Simulation summary

| Crystal | Space group | Method | Elastic stiffness coefficient c$_{44}$ [GPa] | VRH Poisson's ratio | Calculated Vickers hardness (empirical relation) [GPa] |
|---|---|---|---|---|---|
| Sn$_3$Si$_2$Ge$_5$ | R3m | GFN1-xTB (tight binding) | 21.07 | 0.345 | 3.471 |